DFT results

BiAlO3 (space group Pna21) was studied in r²SCAN, where its magnetic moment per atom equals 0.00 μB per atom. GeP2 (space group Pnma) was studied in r²SCAN, where its average volume per atom equals 22.7 Å3/atom. Within r2SCAN+U, Ca2FeRhO6 (space group P21/c) is found to have an average volume per atom of 11.2 Å3/atom. K2Mg3SiAs4 (space group C222) was studied in r2SCAN+rVV10, where its magnetic moment per atom equals 0.00 μB per atom. Within r²SCAN, Cd4Fe6Te13 (space group I-43m) is found to have a density of 4.88 g/cc, a formation energy ΔE_cp relative to the most competing phases of 173 meV atom⁻¹ and a cohesive energy (E_coh) of 2.78 eV per atom. Sr4ZrN4 (space group P-1) (no spin) was studied in r²SCAN, where its ΔE_f equals -1.13 eV per atom. Within r2SCAN+rVV10, BiB2Se6 (space group P4_2/mnm) is found to have an average volume per atom of 24.0 Å3/atom. AuTaO4 (space group C2/c) was studied in r2SCAN+rVV10, where its theoretical direct gap E_g^dir equals 1.66 eV. Within r²SCAN, Mg17In10O28(O2)4 (space group Cm) is found to have a density of 5.03 g/cc and a cohesive energy (E_coh) of 4.72 eV per atom. Within r²SCAN, the (001) surface of Nb12MoSn3 (space group Pmmm) is found to have a surface energy σ of 2.13 J/m2. Y4Co19Ir (space group P-6m2) was studied in r2SCAN with spin-orbit coupling in second variation, where its orbital magnetic moment of the most magnetic atom (r2SCAN) equals 0.107 Bohr magnetons. YScZrO5 (space group P-1) was studied in r²SCAN, where its ΔE_f equals -3.81 eV per atom. Within r²SCAN, Mn2TcSi (space group I4/mmm) is found to have a bulk modulus of 166 GPa. Within r2SCAN+rVV10, the (0001) surface plane of Tl6Se2S (space group R-3) is found to have an E_vac − E_VBM of 4.20 eV. Within r2SCAN+rVV10, MnP-type iron arsenide (space group Pnma) is found to have a density of 7.88 g/cc, a cohesive energy (E_coh) of 4.13 eV per atom and a density of states at the Fermi level of 0.076 per eV per atom. In the lab, it shows a density of 7.83 g/cm³. Within r²SCAN, GaSi2 (space group P-3m1) is found to have a density of 3.37 g/cc, a formation energy ΔE_cp relative to the most competing phases of 194 meV atom⁻¹, a cohesive energy (E_coh) of 3.86 eV per atom and a density of states at the Fermi level of 0.19 per eV per atom.